* C [No. 227], one-dimensional strain normal to (100), laterally clamped: RPBE (remark: not checked against measurements; in r2SCAN an instability sets in before the peak) theoretical strength in uniaxial strain, taken at the first true-stress peak 214.6 GPa, nominal tensile strain at the stress maximum 39 %